Simulation summary

amorphous In-Ga-Zn oxide (In:Ga:Zn = 5:1:6), Zn atom (bonded to 4 O; 3.75 Å from the defect) at an O vacancy with one H 2.1 Å away (charge -1; as H on metal; the missing O was bonded to 2 In and 2 Zn; the metals nearest to the vacant site are In at 1.4 Å, Zn at 2.2 Å, Zn at 2.6 Å, Zn at 2.7 Å and In at 2.7 Å) by LAK on r²SCAN geometries (remark: such values missed their lab check; a learned potential made the glass; the structure isn't a minimum in HSE06; it may ionize in a larger cell; metals trap two of the electrons, and in HSE06 such forms are almost never as stable as charge +1) => quadrupole coupling C_Q of ⁶⁷Zn 15.6 MHz
In-Ga-Zn oxide (amorphous, 1:1:2 metal atomic ratio), Zn atom (neighbours O at 1.87, 1.96 and 1.98 Å; nearest metal In at 3.19 Å; 2.28 Å from the defect) at an O vacancy (charge +2; the missing O was bonded to 2 In and 2 Zn; nearest metals Zn at 2.3 Å, In at 2.3 Å, In at 2.4 Å, Zn at 2.9 Å and Zn at 3.2 Å) by LAK on r²SCAN geometries (remark: such values missed their lab check; a learned potential made the glass; includes a lasting rearrangement of the glass) => quadrupole coupling C_Q of ⁶⁷Zn 50.1 MHz, field-gradient asymmetry η 0.56